Computed values

Task: estimate the r2SCAN meta-GGA result for Pt at the Co position (PtCo) in Ru3CoAl4 (No. 123) (1 out of 4).
Answer: unit-cell edge length a 2.964 Å, c-axis length 11.83 Å, doped-site bond distance d_avg, averaged over the 8 nearest neighbours 2.601 Å and atomic volume change ΔΩ/Ω_0 1.327 %

Q: What does r²SCAN+rVV10 give for Sn4AsTe7 (No. 164)?
A: The unit-cell edge length a is 4.217 Å and the c-axis length is 24.19 Å.